gas-phase dissociation WOCl4(NCMe)⁺ → WOCl4⁺ + MeCN, NCMe: acetonitrile by ωB97M-V//ωB97X-D3(BJ) (remark: not checked against measurements) => D(0 K) 1.55 eV
gas-phase dissociation SH(OEt)⁺ → SH + OEt⁺ (rearranged) by ωB97M-V//ωB97X-D3(BJ) (remark: not checked against measurements) => D(0 K) 0.16 eV
WO2(NH2)⁻(g) → WO2(g) + NH2⁻(g) by ωB97M-V//ωB97X-D3(BJ) (remark: not checked against measurements; spin-contaminated) => D(0 K) 5.89 eV
NiBr⁻ formation by gas-phase elimination of atomic H from NiHBr⁻ by ωB97M-V//ωB97X-D3(BJ) (remark: not checked against measurements; a ground state's spin is unsure) => D(0 K) 3.52 eV
W(C2H4)(CO)4⁻(g) → W(CO)4⁻(g) + C2H4(g) by ωB97M-V//ωB97X-D3(BJ) (remark: not checked against measurements) => D(0 K) 1.52 eV
gas-phase dissociation Zr(CF3)Cl3⁺ (rearranged) → ZrCl3 + CF3⁺ by ωB97M-V//ωB97X-D3(BJ) (remark: not checked against measurements) => D(0 K) 2.08 eV
anion dissociation (WCl3(OH)⁻ → WCl2(OH) + Cl⁻, gas phase) by ωB97M-V//ωB97X-D3(BJ) (remark: not checked against measurements) => D(0 K) 2.31 eV
gas-phase dissociation SnMe2Br⁻ → SnMe2⁻ + Br by ωB97M-V//ωB97X-D3(BJ) (remark: not checked against measurements) => D(0 K) 4.05 eV
gas-phase dissociation MoOCl(NMe2)⁺ → MoCl(NMe2)⁺ + O by ωB97M-V//ωB97X-D3(BJ) (remark: not checked against measurements) => D(0 K) 5.85 eV
gas-phase dissociation HfBr(NMe2)⁻ → Hf(NMe2) + Br⁻ by ωB97M-V//ωB97X-D3(BJ) (remark: not checked against measurements) => D(0 K) 1.87 eV
gas-phase dissociation GaH2(OiPr)⁺ → GaH2 + OiPr⁺ (rearranged) by ωB97M-V//ωB97X-D3(BJ) (remark: not checked against measurements) => D(0 K) 0.51 eV
gas-phase dissociation SiMe(OSiH3)⁺ → Si(OSiH3)⁺ + CH3 by ωB97M-V//ωB97X-D3(BJ) (remark: not checked against measurements) => D(0 K) 1.36 eV
gas-phase unimolecular decomposition of the TiCl(OH) cation to Ti(OH) + Cl⁺ by ωB97M-V//ωB97X-D3(BJ) (remark: not checked against measurements; a ground state's spin is unsure) => D(0 K) 10.76 eV
gas-phase dissociation YCl2(OMe)⁻ → YCl2⁻ + OCH3 by ωB97M-V//ωB97X-D3(BJ) (remark: not checked against measurements) => D(0 K) 4.45 eV
GeF3(OH)⁻(g) → GeF3⁻(g) + OH(g) by ωB97M-V//ωB97X-D3(BJ) (remark: not checked against measurements) => D(0 K) 1.65 eV
gas-phase dissociation Zn(OH)(acac)⁻ → Zn(OH)⁻ + acac, acac: acetylacetonato by ωB97M-V//ωB97X-D3(BJ) (remark: not checked against measurements) => D(0 K) 2.86 eV
the gas-phase dissociation SiEt(NMe2)2⁺ → Si(NMe2)2 + C2H5⁺ by ωB97M-V//ωB97X-D3(BJ) (remark: not checked against measurements) => D(0 K) 4.49 eV
removal of one neutral chlorine atom from CClI⁺ in vacuum to leave CI⁺ by ωB97M-V//ωB97X-D3(BJ) (remark: not checked against measurements) => D(0 K) 3.42 eV
gas-phase dissociation AlH2(NHtBu)⁻ → AlH(NHtBu)⁻ + H by ωB97M-V//ωB97X-D3(BJ) (remark: not checked against measurements; the ion is at best metastable) => D(0 K) 2.40 eV
the gas-phase dissociation MoCl(NH2)⁻ → MoCl⁻ + NH2 by ωB97M-V//ωB97X-D3(BJ) (remark: not checked against measurements; a ground state's spin is unsure) => D(0 K) 3.37 eV
gas-phase fragmentation Ge(O)H2⁺ → Ge(O)H⁺ + H with rearrangement of the fragment ion by ωB97M-V//ωB97X-D3(BJ) (remark: not checked against measurements; unsure, as CCSD(T) disagrees; the ion is at best metastable) => D(0 K) -1.45 eV
gas-phase dissociation ZnCl2(NMe3)⁺ (in loosely held pieces) → ZnCl2 + NMe3⁺ by ωB97M-V//ωB97X-D3(BJ) (remark: not checked against measurements) => D(0 K) 0.29 eV
the gas-phase dissociation SiI(NMe2)3⁺ → Si(NMe2)3⁺ + I by ωB97M-V//ωB97X-D3(BJ) (remark: not checked against measurements) => D(0 K) 0.71 eV
gas-phase dissociation ZrF4(thf)⁻ → ZrF3(thf)⁻ + F, thf: tetrahydrofuran by ωB97M-V//ωB97X-D3(BJ) (remark: not checked against measurements; the ion is at best metastable; a dipole-bound anion wouldn't show in this basis) => D(0 K) 6.25 eV
the gas-phase dissociation HfHF⁻ → HfH⁻ + F by ωB97M-V//ωB97X-D3(BJ) (remark: not checked against measurements) => D(0 K) 7.20 eV
ZnCl(NiPr2)⁻(g) → ZnCl(g) + NiPr2⁻(g) by ωB97M-V//ωB97X-D3(BJ) (remark: not checked against measurements) => D(0 K) 2.68 eV
gas-phase dissociation AlMe(dmae)⁺ → AlMe + dmae⁺ (rearranged), dmae: 2-dimethylaminoethoxo by ωB97M-V//ωB97X-D3(BJ) (remark: not checked against measurements) => D(0 K) 3.99 eV
removal of one neutral hydrogen atom from ReO2H⁺ in vacuum to leave ReO2⁺ by ωB97M-V//ωB97X-D3(BJ) (remark: not checked against measurements; a ground state's spin is unsure) => D(0 K) 3.18 eV
gas-phase dissociation Mg(OMe)2⁺ → Mg(OMe)⁺ + OCH3 by ωB97M-V//ωB97X-D3(BJ) (remark: not checked against measurements) => D(0 K) 2.14 eV
removal of a neutral CO fragment from W(CO)4(N2)⁺ in vacuum to leave W(CO)3(N2)⁺ by ωB97M-V//ωB97X-D3(BJ) (remark: not checked against measurements; far from the other functionals) => D(0 K) 1.71 eV
gas-phase unimolecular decomposition of the SnF2Br cation to SnF2 + Br⁺ by ωB97M-V//ωB97X-D3(BJ) (remark: not checked against measurements) => D(0 K) 3.41 eV
gas-phase dissociation Hf(OMe)4(PH3)⁻ → Hf(OMe)3(PH3) + OCH3⁻ by ωB97M-V//ωB97X-D3(BJ) (remark: not checked against measurements; the ion is at best metastable) => D(0 K) 3.05 eV